First-principles data

Q: What does r2SCAN give for an O atom (bonded to 2 Ga and 1 Zn; 3.64 Å from the defect) at an O vacancy (charge 0; the missing O was bonded to 2 Ga and 1 Zn; nearest metals Ga at 1.5 Å, Ga at 1.7 Å, Ga at 3.5 Å, Ga at 3.6 Å and Zn at 3.6 Å) in amorphous ternary oxide containing gallium and zinc in a mole ratio of 1 to 1 (remark: not checked against measurements; a learned potential made the glass; includes a lasting rearrangement of the glass; with the core hole its sign may differ)?
A: The O 1s BE shift (initial state only) vs. mean O BE of the defect-free film is -0.17 eV and the initial-state contribution to the O 1s binding energy shift, referenced to the same atom with no defect present is 0.12 eV.

Task: estimate the r2SCAN result for an O atom (bonded to 3 In and 1 Zn; 3.79 Å from the defect) at interstitial H (charge +1; as a hydroxyl; nearest metals Zn at 2.4 Å, Zn at 2.5 Å, In at 2.6 Å, Ga at 2.6 Å and Ga at 2.8 Å) in amorphous In-Ga-Zn oxide (In:Ga:Zn = 4:1:1) (remark: such values missed their lab check; a learned potential made the glass).
Answer: ¹⁷O quadrupolar coupling constant C_Q 3.06 MHz and η (EFG) 0.60

Q: What does RPBE on r2SCAN geometries give for Ca migration by the vacancy mechanism in RhAl [Pm-3m] (on Al's site, paired with a vacancy of Al, rich limits set by the pure elements or spontaneous vacancies, ignoring other compounds) (remark: the same calculation in r2SCAN missed its lab check; an upper bound; diffusion in real samples may be far faster)?
A: The activation energy for diffusion including vacancy formation in the rhodium-rich limit is 1.83 eV and the activation energy for diffusion including vacancy formation in the aluminum-rich limit is 3.42 eV.

Q: What does r2SCAN+rVV10 give for the etch step (*Si)3SiF + NF3(g) → (*Si)2SiF2 + *Si(NF2) (NF3 breaking the Si-Si back bond) on (111) surface of silicon with one F atop every top-layer Si atom (1.15 nm² cell) (remark: this method missed its lab check on barriers; a lower path may exist; a structure isn't fully relaxed; its electronic state is in doubt; the path was followed in a higher electronic state; the saddle covers only part of the step)?
A: The barrier for the reverse step, starting from an intermediate is 1.52 eV.

Task: estimate the r2SCAN result for a Ga atom (bonded to 5 O; 2.76 Å from the defect) at an O vacancy (charge 0; the missing O was bonded to 3 Ga; nearest metals Ga at 1.4 Å, Ga at 1.6 Å, Ga at 2.8 Å, Ga at 3.2 Å and Ga at 3.4 Å) in amorphous ternary oxide containing indium and gallium in a mole ratio of 1 to 5 (remark: such values missed their lab check; a learned potential made the glass).
Answer: C_Q(⁷¹Ga) 20.3 MHz and η (EFG) 0.65

Task: estimate the PW6B95-D3(BJ)//ωB97X-D3(BJ) result for the gas-phase protolysis Hf(CH3O)(NH2)3 + NH3 → Hf(NH2)4 + CH3OH (remark: the same calculation in ωB97M-V missed its lab check on transition metals' reaction enthalpies).
Answer: reaction enthalpy ΔHr (298 K) 79.4 kJ/mol

Task: estimate the HISS result for In on Hf's site near the interface of amorphous HfO2 on amorphous In3GaZn2O8 (0.0 Å into the amorphous In3GaZn2O8 from interface 1, at a site bonded to 6 O) (remark: one site in one model; a metastable level in HSE06; involves a charge at which the stack's own anions bond to each other; the same calculation in HSE06 missed its lab check).
Answer: E(+1/0) − EV, with EV of amorphous In3GaZn2O8 2.12 eV

Task: estimate the HSE06 result for the (F_N + In_Ga) complex in hexagonal GaN (charge +1, spin 1/2, about Cs symmetry, nucleus: Ga with 4 N at 1.93 to 1.99 Å, 5.23 Å from the atom with the most spin) (remark: this charge is never the stable one).
Answer: ⁶⁹Ga quadrupole coupling constant 13.3 MHz, quadrupole asymmetry parameter 0.52, ∫(ρ↑ − ρ↓) dV over the atom's Voronoi cell 0.004 electrons, s-orbital spin population in the atom's PAW sphere 0.001 electrons and Np↑ − Np↓ in the atom's PAW sphere 0.002 electrons

Q: What does r2SCAN+rVV10 give for the reaction Hf-O + NH3 → Hf-NH2 + H-O of one molecule with one Hf-O bond in a-Hf2Si2O5N2 (at one 2.24 Å bond picked for a low transition state, with the attacked Hf bonded to 6 O, and the leaving O to 1 Si and 2 Hf at angles of 98° and 142° to the bond) (remark: this method missed its lab check on reaction energies; a learned potential made the glass; other bonds change too; the search is unsure in glasses with a metal; includes a lasting rearrangement of the glass)?
A: The ΔG_rxn (25 °C, each gas at 1 bar) is 0.06 eV, the ΔG_rxn (400 °C, each gas at 1 bar) is 0.72 eV and the ΔG_rxn (900 °C, each gas at 1 bar) is 1.56 eV.

Q: What does r2SCAN with a full core hole give for an O atom (neighbours Zn at 1.98 Å (which has 4 O), Zn at 2.03 Å (4 O), In at 2.20 Å (5 O), In at 2.24 Å (6 O)) in amorphous In-Zn oxide (In:Zn = 1:2) (defect-free, quenched sample 6, 1 eV broadening, energy scale calibrated to ZnO's measured peak) (remark: such values missed their lab check; a learned potential made the glass)?
A: The O K-edge absorption onset at a cross section of 0.25 Mb is 531.83 eV, the E_centroid (O K-edge XAS, 528–548 eV) is 538.24 eV, the O K-edge XAS peak position (1st of 2 peaks) is 533.6 eV and the hν at the 2nd of 2 O K-edge absorption maxima is 546.6 eV.

Task: estimate the r2SCAN result for an excess Ni atom in non-crystalline MgSiO3 (charge 0, mean over cells' lowest sites) (remark: not checked against measurements; a learned potential made the glass; the glass settled further in some cells).
Answer: solution energy referenced to bulk Ni 2.38 eV and solution energy relative to a free nickel atom -2.21 eV

Q: What does RPBE ΔSCF on r2SCAN+rVV10 geometries give for a surface Ta atom (bonded to H and 5 N; 0.7 Å below the adsorbate-free surface's top heavy atom; one of 2 alike) beside intact adsorbed SiH2(NHtBu)2 on clean, distorted cubic TaN(100) surface (coverage 0.65 per nm²) (remark: its lab check passed, but had no case like this; the thin slab distorts; the surface is metastable, as it has a lower form; the slab is probably too thin, so it may be 0.4 eV off)?
A: The Ta 4f7/2 relative binding energy (substrate line set to zero) is -0.33 eV.